First-principles data

DFT (PBEsol) predicts that NbMoCN (P3m1) has a volume of 10.5 A^3/atom.